DFT results

Within DFT (r2SCAN), amorphous ZrO2 with a largely disordered Ir3Ba overlayer, with 7 O/nm² at the interface (remark: a learned potential made the glass; this method failed its lab check) is found to have an effective work function of 4.501 eV.

Within r²SCAN+rVV10, a film of Rb2Se(110) [Fm-3m] on AlAs(110) [F-43m] is found to have a work of separation of 0.73 J/m², a shortest distance across of 2.40 Å and an interface dipole of -2.79 eV.